Calculated properties

[r2SCAN] B1 Ga1 La2 Pd6 (Pmmn): formation enthalpy = -0.76 eV/atom
[r2SCAN+rVV10] KIBr (I4/mmm): formation enthalpy = -1.29 eV/atom